Computed values

Task: estimate the r2SCAN+rVV10 result for I-4m2 KGa3(112) on Fm-3m MgSe(100).
Answer: interfacial work of separation 0.358 J/m2, shortest interatomic distance across the interface 2.46 Å and potential step due to the interface dipole -0.0582 eV

Task: estimate the r2SCAN+rVV10 result for Pm-3m CoGa(110) on Fm-3m CaO(100) (remark: this method failed a lab check: work of separation).
Answer: interfacial work of separation 0.714 J/m2

Task: estimate the r2SCAN+rVV10 with HSE06 band edges result for LiTaO3(11-20) on a Sr4P2O(101) substrate.
Answer: valence band offset Ev(LiTaO3) − Ev(Sr4P2O) -3.70 eV and conduction band offset Ec(LiTaO3) − Ec(Sr4P2O) -0.357 eV

Q: What does dielectric-dependent PBE0 give for amorphous Si0.8Sc0.2O1.38N0.35 on 4H-SiC (remark: a learned potential made the glass)?
A: The computed Eg of the dielectric is 7.23 eV.

Q: What does r2SCAN+rVV10 give for an Al(111)/Ba2ZnSb2(010) junction (remark: this method failed a lab check: work of separation)?
A: The interfacial work of separation is 0.814 J/m2.

Q: What does r2SCAN+rVV10 give for a ScPt3(100)/PtS(112) junction (remark: this method failed a lab check: work of separation)?
A: The interfacial work of separation is 2.94 J/m2.

Task: estimate the r2SCAN+rVV10 result for a ZnGa2O4(110)/CaZrO3(001) junction.
Answer: interfacial work of separation 2.34 J/m2, shortest interatomic distance across the interface 1.84 Å and potential step due to the interface dipole 1.47 eV

Task: estimate the HSE06+SOC result for GaAs0.5P0.5/Zn0.75Mg0.25S0.25Se0.75 on GaAs0.5P0.5(110) (remark: this method failed a lab check: barrier for electrons).
Answer: conduction band offset Ec(Zn0.75Mg0.25S0.25Se0.75) − Ec(GaAs0.5P0.5) -0.267 eV

Task: estimate the r2SCAN+rVV10 with HSE06 band edges result for monolayer GeSe on VN(100) (remark: this method failed a lab check: a barrier's change between two contacts, against spectra).
Answer: n-SBH 0.323 eV and p-SBH 1.55 eV

Q: What does DD-RSH-CAM with spin-orbit coupling give for Bi1 La1 O12 Ta2 Y2 (P2/c)?
A: The computed Eg is 4.27 eV.

Task: estimate the r2SCAN result for a (110) slab of B6 V5 (Pmma).
Answer: surface formation energy 3.34 J/m2

Q: What does r2SCAN give for B3 Be1 Zr2 (P6/mmm)?
A: The first-step magnesium uptake by weight of starting material is 1.3 %.

Q: What does r2SCAN+rVV10 give for In3 Sn1 Te4 Zr4 (P-4m2)?
A: The work of adhesion Wad on SrTiO3(001) (r2SCAN+rVV10) is 0.50 J/m2 and the ratio of work of adhesion to work of cohesion for the interface with SrTiO3(001) (DFT, r2SCAN+rVV10) is 0.42.

Q: What does HSE06+SOC give for the AlxGa1−xN (x = 0.6875)/AlxGa1−xN (x = 0.9375) interface, coherently strained to (10−10)-oriented Al0.5Ga0.5N (remark: this method failed a lab check: barrier for holes)?
A: The valence band offset Ev(Al0.6875Ga0.3125N) − Ev(Al0.9375Ga0.0625N) is 0.285 eV.

Q: What does r2SCAN+rVV10 give for a ZnGeN2(100)/MgCN2(01-12) junction?
A: The interfacial work of separation is 1.58 J/m2, the shortest interatomic distance across the interface is 1.96 Å and the potential step due to the interface dipole is 0.996 eV.

Q: What does r2SCAN+rVV10 give for a Sc2O3(100)/rhombohedral Al2O3(01-12) junction?
A: The interfacial work of separation is 1.64 J/m2, the shortest interatomic distance across the interface is 1.72 Å and the potential step due to the interface dipole is -1.18 eV.